Simulation summary

Q: What does DFT (r2SCAN) give for BaAlBSnO6 (R3)?
A: The density is 4.621 g/cm^3, the mean distance to the closest neighbouring atom is 1.698 angstrom, the unit cell dimension a is 5.183 angstrom, the c is 18.07 angstrom, the average distance from B to its 3 nearest neighbors is 1.402 angstrom and the average distance from Al to its 3 nearest neighbors is 1.697 angstrom.

Task: estimate the PBEsol+D3(BJ)-ATM result for NaAlAsH (P6_3mc).
Answer: wavenumber of the lowest-lying optical phonon at the Brillouin zone centre (negative if imaginary) 65.94 cm⁻¹, average high-frequency dielectric constant 6.782, long-wavelength refractive index n∞ averaged over polarisation directions 2.604 and birefringence n∥ − n⊥ relative to the optic axis -0.477

Q: What does hybrid DFT (HSE06) give for ZnAlBiTe (Cm)?
A: The calculated band-gap energy is 0.96 eV.

Q: What does DFT (r2SCAN) give for Ba3InO4F (I4/mcm)?
A: The average electron effective mass is 0.47 m_0.

Q: What does DFT-LDA give for TiCu2Al (Fm-3m) (+1.6% biaxial strain parallel to (001))?
A: The wavenumber of the lowest-lying optical phonon at the Brillouin zone centre (negative if imaginary) is 142.3 cm⁻¹.

Q: What does DFT (PBEsol) give for SnFCl (P4/nmm)?
A: The density is 5.038 g/cm^3, the mean distance to the closest neighbouring atom is 2.649 angstrom, the unit cell dimension a is 3.971 angstrom, the c is 7.238 angstrom and the mean bond length between the Sn site and its 4 nearest neighbours is 2.475 angstrom.

Q: What does DFT (r2SCAN) give for Ti2Ag (I4/mmm)?
A: The wavenumber of the lowest-lying optical phonon at the Brillouin zone centre (negative if imaginary) is 127.7 cm⁻¹.

Q: What does HSE06+D3 give for TeAsBr (P3m1) (keeping the TeAsCl lattice)?
A: The calculated band-gap energy is 1.34 eV.

Task: estimate the r2SCAN+rVV10 result for γ-GeTe (Pnma) (+2% biaxial strain in the (001) plane).
Answer: strain energy per atom 4.558 meV atom⁻¹ and average in-plane stress (σxx + σyy)/2 (tensile > 0) 1.286 GPa

Task: estimate the r2SCAN+D3(BJ) result for ordered TaSnS3.5Se0.5 (P3m1) (under uniaxial strain of -1.5% in the [11-20] direction) (remark: without LO-TO splitting).
Answer: highest Γ-point phonon frequency 391 cm⁻¹

Task: estimate the DFT (PBEsol) result for CsLiSe (P4/nmm).
Answer: hole effective mass (harmonic mean over directions) 0.919 m_0, Hill shear modulus 12.97 GPa, Hill Young's modulus EH 32.19 GPa, elastic modulus C11 41.49 GPa and elastic modulus C12 10.03 GPa

Task: estimate the PET-OMAD-S (machine-learned potential) result for Li2BeSi (F-43m) (remark: without LO-TO splitting).
Answer: highest Γ-point phonon frequency 475 cm⁻¹

Task: estimate the DFT (PBEsol) result for Cs2TlTaSe4 (I-42m) (remark: doubtful).
Answer: hole effective mass (harmonic mean over directions) 1.258 m_0

Task: estimate the MACE-MPA-0 (machine-learned potential) result for Hf3ScTi4Sb4 (I4mm).
Answer: Hill shear modulus 36.93 GPa, Hill Young's modulus EH 100.2 GPa, elastic modulus C11 223.6 GPa, elastic modulus C12 2.76 GPa, elastic modulus C13 100.5 GPa and elastic modulus C33 229.6 GPa

Task: estimate the DFT (r2SCAN) result for Cs2Pb2Br3Cl3 (Cm).
Answer: enthalpy of formation -1.69 eV atom⁻¹

Q: What does optPBE-vdW give for CaNbSbO6 (Cm) (remark: doubtful)?
A: The hole effective mass (harmonic mean over directions) is 3.423 m_0.

Task: estimate the HSEsol+SOC result for Ta6AgAu3 (Amm2).
Answer: calculated band-gap energy 0.00 eV

Task: estimate the r2SCAN-L result for ordered TiW0.5Mo0.5C2 (P2/m) (remark: doubtful: it includes the strain energy of another functional's geometry).
Answer: enthalpy of formation -0.55 eV atom⁻¹

Task: estimate the PET-OMAD-S (machine-learned potential) result for ordered Cd0.5Hg0.5Se (R3m).
Answer: wavenumber of the lowest-lying optical phonon at the Brillouin zone centre (negative if imaginary) 19.29 cm⁻¹

Q: What does DFT (r2SCAN) give for Pb2Sn2Se2TeS (Pmm2)?
A: The density is 6.855 g/cm^3, the mean distance to the closest neighbouring atom is 2.929 angstrom, the unit cell dimension a is 4.322 angstrom, the length of lattice vector b is 6.184 angstrom, the c is 8.787 angstrom and the average distance from Te to its 6 nearest neighbors is 3.147 angstrom.

Q: What does DFT (r2SCAN) give for AlSbO2 (C2/m)?
A: The density of states N(E) averaged over approximately EF ± 0.4 eV is 0.145 states/eV per atom and the highest phonon frequency at q = 0 for the cell used in the calculation is 627.2 cm⁻¹.

Task: estimate the DFT (r2SCAN) result for ordered Mg0.5Hg0.5Se (I-42d) (under uniaxial strain of +2% in the [001] direction).
Answer: wavenumber of the lowest-lying optical phonon at the Brillouin zone centre (negative if imaginary) 27.87 cm⁻¹

Task: estimate the DFT (r2SCAN) result for D022 VNi3 (I4/mmm) (+1.5% biaxial strain parallel to (001)) (remark: without LO-TO splitting).
Answer: highest Γ-point phonon frequency 266 cm⁻¹

Q: What does QSGW give for SrYScTe4 (P2/m) (+2.4% biaxial strain parallel to (001))?
A: The calculated minimum direct band gap is 1.821 eV.